Calculated properties

rev-vdW-DF2//r2SCAN+rVV10 gives the reaction [C6H5N]H* + ZrCp(NMe2)3 → [C6H5N]Zr(C5H5)(NMe2)2* + HNMe2 (ZrCp(NMe2)3 = (cyclopentadienyl)tris(dimethylamido)zirconium) at a full inhibitor layer of aniline (bound by aniline + OH* → C6H6N* + H2O; 4.2 per nm²) on a-HfO₂ slab with 6.7 surface OH per nm² (1.19 nm² periodic slab model) (remark: not checked against measurements; from a constrained structure, not a true saddle; one patch of a glass that a learned potential made) a transition-state level, with the zero of energy at the separated reactants of 2.98 eV and an activation barrier relative to the adsorbed state of 3.64 eV.

HSE06-D3(BJ)//r2SCAN+rVV10 predicts that the reaction MoCl5 → MoCl4* + Cl* (opening one of the surface's Si-O bonds) on α-cristobalite SiO₂(101) surface with 4.9 OCH₃ groups per nm² (1.63 nm² periodic slab model) (remark: not checked against measurements) has an energy of the adsorbed products relative to the separated reactants of 0.94 eV.

RPBE//r2SCAN+rVV10 gives the reaction Co(iPr-amd)2 → C16H33CoN4* + H* (by C-H scission, with the H going to the surface's N; Co(iPr-amd)2 = bis(N,N'-diisopropylacetamidinato)cobalt) on clean TiN(100) (1.78 nm² periodic slab model) (remark: r2SCAN+rVV10 missed its lab check on barriers; the adsorbed molecule has a nearly broken bond) an activation barrier relative to the adsorbed state of 1.55 eV.

optB88-vdW//r2SCAN+rVV10 predicts that the reaction Hf(NMe2)4 → Hf(NMe2)3* + NMe2* (Hf(NMe2)4 = tetrakis(dimethylamido)hafnium) at a full inhibitor layer of diethyl disulfide (bound by Et2S2 → 2 C2H5S*; 2.5 per nm²) on bare (0001) face of ruthenium (1.57 nm² periodic slab model) (remark: not checked against measurements; the inhibitors move aside, over an unknown barrier) has a transition-state level, with the zero of energy at the separated reactants of 1.61 eV, an activation barrier relative to the adsorbed state of 2.50 eV, a ΔE_TS, inhibited minus uninhibited surface, each at its best site of 4.18 eV and an energy of the adsorbed products relative to the separated reactants of 1.01 eV.